Formula & Symmetry & Method & Remark & ΔH$_f$ [eV atom⁻¹] \\
\hline
strontium zincate & R$\bar{3}$m, No. 166 & vdW-DF & - & -2.31 \\
ordered Ge$_{0.5}$Sn$_{0.5}$Te$_{0.25}$S$_{0.25}$Se$_{0.5}$ & Cm, No. 8 & SevenNet-0 (machine-learned potential) & doubtful: it relaxed to a cell whose proportions differ from the given one's by over 8% & -0.30 \\
Mg$_3$Ba$_3$SbAs$_2$H$_3$ & R3, No. 146 & TM & - & -0.86 \\
ZnPb$_2$O$_3$ & Immm, No. 71 & DFT-PBEsol & - & -0.99 \\
TiHf$_2$S$_4$Se$_2$ & P3m1, No. 156 & HSE06+D3(BJ) & - & -1.66 \\
Pd$_7$Sr & Fm$\bar{3}$m, No. 225 & r²SCAN+D3(BJ)-ATM+SOC & - & -0.18 \\
SnCdRbKCl$_6$ & R3, No. 146 & PET-OMAD-S (machine-learned potential) & - & -1.46 \\
BiK$_2$LiI$_6$ & R3, No. 146 & WC & - & -1.30 \\
VCsOBr$_3$Cl & P1, No. 1 & DFT-HSE06 & - & -1.58 \\
RhPdSrGe$_2$ & I$\bar{4}$m2, No. 119 & DFT-PBEsol & - & -0.74 \\
ordered Sc$_{0.8}$Al$_{0.2}$N & I4/m, No. 87 & DFT-PBEsol & - & -1.85 \\
Al$_6$CuGe$_2$ & P$\bar{6}$2m, No. 189 & DFT-r2SCAN & - & 0.06 \\
HfAuNiCu & Pmmm & DFT-r2SCAN & - & -0.15 \\
SnCuAgSc & F$\bar{4}$3m, No. 216 & SevenNet-l3i5 (machine-learned potential) & - & -0.28 \\
GaAgP$_2$Se$_5$S & P1, No. 1 & SevenNet-0+D3(BJ) (machine-learned potential) & - & -0.25 \\
TaScBa$_2$O$_6$ & C2/m, No. 12 & DFT-PBEsol & - & -3.33 \\
Zn$_3$MnBa$_4$Ge$_4$ & I$\bar{4}$2m, No. 121 & BEEF-vdW & - & -0.44 \\
Ti$_3$Te$_4$ & R$\bar{3}$m, No. 166 & r²SCAN+rVV10 & - & -0.69 \\
AgNCO & Cmcm, No. 63 & r²SCAN+D3(BJ) & - & 0.34 \\
InLaSi & Pmmm, No. 47 & DFT-HSE06 & doubtful: it includes the strain energy of another functional's geometry & -0.60 \\
AgNaS & Cmme, No. 67 & DFT-PBEsol & - & -0.58 \\
ordered Cd$_{0.5}$Mg$_{0.5}$S$_{0.25}$Te$_{0.75}$ & P3m1, No. 156 & DFT-PBEsol & - & -0.69 \\
W3Si4 & I4/mmm & DFT (LDA) & - & -0.38 \\
Au$_2$As & Fm$\bar{3}$m, No. 225 & DFT-r2SCAN & - & 0.20 \\